With r²SCAN, we obtain for MgAl<sub>2</sub>SiO<sub>6</sub> in R-3 an E<sub>f</sub> of -3.03 eV atom⁻¹.